Computed values

formula  symmetry  theory  distance to the next valence band [eV]
N2 Sr1 Zn2  C2/m, monoclinic  r²SCAN  0.00
C$_8$H$_{12}$O$_2$  P2$_1$/c, monoclinic  r²SCAN+rVV10  0.00
P2 Rb1 S6 Sb1  P2$_1$, monoclinic  r²SCAN+rVV10  0.04
C$_{20}$H$_{24}$As$_2$Cl$_2$O$_4$S$_4$  P$\bar{1}$, triclinic  r²SCAN+rVV10  0.09
NaCdP  Pnma  r²SCAN  0.00
Ba1 F1 Mg1 P1  P4/nmm, tetragonal  r²SCAN  0.00
C$_8$H$_{12}$Cl$_2$N$_2$O$_2$  P$\bar{1}$, triclinic  r²SCAN+rVV10  0.17
As2 Ba3 Pd1  Pnma, orthorhombic  r²SCAN+rVV10  0.00